r2SCAN+rVV10 with HSE06 band edges gives the orthorhombic Bi2GeO5(100)/kesterite Cu2ZnSnS4(100) heterojunction a valence band offset E_v(Bi2GeO5) − E_v(Cu2ZnSnS4) of -2.36 eV and a conduction band offset E_c(Bi2GeO5) − E_c(Cu2ZnSnS4) of -0.154 eV. r2SCAN+rVV10 with HSE06 band edges predicts that P-6m2 GaSe(0001) on P63/mmc WSe2(0001) has a valence band offset E_v(GaSe) − E_v(WSe2) of -0.354 eV and a conduction band offset E_c(GaSe) − E_c(WSe2) of 0.0112 eV.